Calculated properties

Formula; Space group; Method; Result
trigonal Pd3Cu; P-3m1; r2SCAN meta-GGA; "crystal density 11.21 g/cm^3; energy above the convex hull of competing phases 15 meV per atom; cohesive energy Ec 4.10 eV atom⁻¹; density of states at the Fermi energy 1.07 per eV per atom"
rhombohedral LaAuO2; R-3m; r2SCAN meta-GGA; "crystal density 7.88 g/cm^3; cohesive energy Ec 5.61 eV atom⁻¹"
monoclinic Ca8PtGe15O40; P2; r²SCANh; crystal density 5.37 g/cm^3
trigonal LiCuAl; P3m1; r2SCAN meta-GGA; "crystal density 4.14 g/cm^3; cohesive energy Ec 3.20 eV atom⁻¹; density of states at the Fermi energy 0.164 per eV per atom"